formula; space group; system; theory; density of states within about 0.4 eV of the Fermi level [states/eV per atom]
MgCdScN; P2/m; 3 + 3 superlattice; r²SCAN+D3(BJ); 0.598
Pt2Al3; P-3m1; -; LDA; 0.185